dielectric-dependent PBE0 gives the amorphous Ti<sub>0.8</sub>Zn<sub>0.2</sub>O<sub>1.8</sub>/1L WS<sub>2</sub> interface (remark: a learned potential made the glass; this method failed its lab check) a computed insulator band gap of 4.666 eV.
dielectric-dependent PBE0 predicts that amorphous Al0.6Ti0.4O1.24N0.31 on GaN (remark: a learned potential made the glass) has a computed insulator band gap of 4.671 eV.
dielectric-dependent PBE0 gives amorphous B0.7Dy0.3O1.5 on 4H-SiC (remark: a learned potential made the glass; 4f levels left out) a computed insulator band gap of 8.079 eV.
dielectric-dependent PBE0 predicts that the amorphous GaN<sub>0.27</sub>O<sub>1.09</sub>/InP interface (remark: a learned potential made the glass; this method failed its lab check) has a computed insulator band gap of 3.633 eV.